| Formula | Functional | Calculated band gap [eV] |
|---|---|---|
| wurtsalt ZrZnN₂ | G0W0 with spin-orbit coupling | 3.13 |